harmonic transition-state theory on r2SCAN+rVV10//rev-vdW-DF2 run on decomposition of adsorbed Mo(PF2)2(PF3)3 to adsorbed Mo(PF2)2(PF3)2 and adsorbed PF3 on the Mo(110) surface (remark: the same calculation in rev-vdW-DF2 missed its lab check on barriers; a bond is so stretched that an adsorbate may be little more than its pieces; the barrier may be too low, as DFT didn't follow the whole path) finished: log10 of the forward rate constant in s⁻¹ at 200 °C = 9.3, log10 of the forward rate constant in s⁻¹ at 300 °C = 9.9, log10 of the forward rate constant in s⁻¹ at 400 °C = 10.3
r2SCAN run on Ta impurity at the (20-21) symmetric tilt boundary with [1-210] tilt axis in hexagonal close-packed Ru, one segregated atom for every 0.72 nm² of boundary (remark: not checked against measurements; the host has moments that may be an artifact) finished: E(solute at its as-cleaved free-surface site) − E(solute on a substitutional site in bulk Ru) = -0.34 eV
DD-PBE0 on r2SCAN geometries run on copper interstitial in amorphous Hf2Si2O5N2, net charge 0, mean of per-cell minimum-energy sites (remark: not checked against measurements; a learned potential made the glass; charge or spin leaves the guest in some cells) finished: solution energy referenced to the isolated Cu atom = -1.14 eV
CCSD(T)//PBE0-D3(BJ) run on the gas-phase reaction MoCl3(OiPr)2 → MoCl2(OiPr)2 + Cl finished: BDE at 298 K = 270.1 kJ/mol